Computed values

Mn2FeGa3 in P4/mmm / DFT-r2SCAN / incompressibility: 113 GPa
half-Heusler NbRhSn / DFT-r2SCAN / incompressibility: 170 GPa